Q: What does r2SCAN-L give for an aluminum-on-mercury substitution (site 2 of 4) in Hg₄Cd₂MgTe₇ (No. 1) (1 in 8) (remark: doubtful)?
A: The energy of substitution is -0.3 eV.